Simulation summary

Q: What does MS2 give for BaAu₂Al₂ in C2/m (at 0.5 GPa)?
A: The N(E) within ~0.2 eV of EF is 0.635 states/eV per atom and the ΔH relative to P4/nmm is 51.59 meV/atom.

Task: estimate the HSE06+D3(BJ) result for C₁₄H₁₀N₄O₄ in P-1 (-1.6% [100] uniaxial strain).
Answer: calculated direct band gap 4.227 eV

Task: estimate the LDA+U result for Zn₃CrO₆ in R3.
Answer: harmonic mean of the directional hole effective masses 0.812 m_e

Task: estimate the LDA result for VNb₂S₃Se₃ in P3m1.
Answer: magnetization M 0.09 μ_B/atom

Task: estimate the SevenNet-l3i5 (machine-learned potential) result for ordered Sc₀.₆Ga₀.₄N in I-4m2 (at the lattice parameters of In₃Ga₂N₅).
Answer: stiffness matrix element C44 67.22 GPa, Poisson's ratio from the Hill-averaged bulk and shear moduli 0.309, polycrystalline longitudinal sound velocity 7.123 km/s, polycrystalline shear wave velocity 3.745 km/s and Debye temperature ΘD from the average sound velocity 513.7 K

Q: What does EAM (force field) give for Ti₃Mo₂Al in P4/mmm (remark: doubtful: it relaxed to a cell whose proportions differ from the given one's by over 8%)?
A: The G_VRH is 53.56 GPa, the modulus of elasticity (Hill average) is 141.2 GPa, the stiffness matrix element C11 is 196.3 GPa, the stiffness matrix element C12 is 104.5 GPa, the stiffness matrix element C13 is 110.1 GPa and the stiffness matrix element C33 is 140.3 GPa.

Q: What does LMBJ give for montroydite (HgO) in Pnma?
A: The calculated direct band gap is 2.672 eV.

Task: estimate the PBEsol result for CrPt₆Bi in P4/mmm.
Answer: average volume per atom 15.9 Å³ per atom

Q: What does HSE06 give for VMnSe₅ in P2₁/m (at the lattice parameters of NbMnSe₅)?
A: The magnetization M is 0.57 μ_B/atom.

Q: What does r2SCAN give for MgCd₂WN₄ in I-42m?
A: The mass density is 6.984 g/cm3, the average nearest-neighbor distance is 2.002 Å, the lattice parameter along the a axis is 4.835 Å, the unit-cell parameter c is 9.946 Å and the mean distance d_avg of the 4 nearest atoms from the Cd site is 2.249 Å.

Task: estimate the LDA result for Li₂HgSiS₂Se₂ in Fmm2 (remark: without LO-TO splitting).
Answer: highest Γ-point phonon frequency 497 1/cm

Q: What does PBEsol give for EuCo₄P₃ in P4/mmm (biaxially strained by +2% in the (001) plane, cell otherwise fixed)?
A: The N(E) within ~0.2 eV of EF is 0.685 states/eV per atom, the electron spin polarization in an energy window around EF is 25.54 %, the highest spin moment of any atom is 6.684 μB, the elastic strain energy is 13.16 meV/atom and the avg. in-plane stress (+ = tension) is 7.494 GPa.

Task: estimate the PET-OMat-S (machine-learned potential) result for Ir₂Co₇Ni in P3m1.
Answer: K0 197 GPa

Task: estimate the r2SCAN+D3(BJ) result for 1T-HfS2 in P-3m1.
Answer: G_VRH 27.62 GPa, modulus of elasticity (Hill average) 67.21 GPa, stiffness matrix element C11 155.6 GPa, stiffness matrix element C12 29.32 GPa and stiffness matrix element C13 8.13 GPa

Q: What does MACE-MPA-0 (machine-learned potential) give for RuW₃Ni₂Co₂Al₈ in Fmmm (remark: doubtful: it relaxed to a cell whose proportions differ from the given one's by over 8%)?
A: The softest optical mode frequency at q = 0 (negative if unstable) is -31.56 1/cm.

Q: What does HSEsol give for CdIn₄Sb₄Se in R3m?
A: The calculated direct band gap is 0.195 eV.